DFT results

Calculations on BaSrFe₄O₈ [P-31m] with PBEsol+U yield an electronic permittivity of 4.71, an ionic permittivity of 19.4, a refractive index of 2.17, a birefringence of 0.186, a reflectance below the gap of 0.136 and an electronic polarisability of 27.0 Å³ per formula unit.
Calculations on calcium triphosphide (CaP₃) [P-1] with HSE06+SOC yield a undoped Seebeck coefficient (300 K) of -146 μV/K, a undoped Seebeck coefficient (600 K) of -90 μV/K and a undoped Seebeck coefficient (900 K) of -68 μV/K.